Simulation summary

When Be_Ru in a-Ru50Ta50 (site-averaged) is calculated with PBEsol on r2SCAN geometries (remark: not checked against measurements; a learned potential made the glass; only 2 sites gave a value; sites were chosen for an easy hop of the host's atom), the binding energy to a neighbouring Ru vacancy (positive if they attract) is -0.44 eV and the barrier to hop into a neighbouring Ru vacancy is 0.66 eV.
When Pt on Ru's site in amorphous Ru50Zr50 (mean over sites) is calculated with RPBE on r2SCAN geometries (remark: not checked against measurements; a learned potential made the glass; sites were chosen for an easy hop of the host's atom), the binding energy to a neighbouring Ru vacancy (positive if they attract) is 0.05 eV and the barrier to hop into a neighbouring Ru vacancy is 0.90 eV.
When La_Ru in a-Ru50Zr50 (site-averaged) is calculated with RPBE on r2SCAN geometries (remark: not checked against measurements; a learned potential made the glass; some hops differ from the host atom's; only 2 sites gave a value; sites were chosen for an easy hop of the host's atom), the binding energy to a neighbouring Ru vacancy (positive if they attract) is 0.53 eV.